ordered Cs0.5Na0.5BBr4 (space group P-3, No. 147) by r2SCAN+rVV10 => E(VB) − E(VB−1) 0.00 eV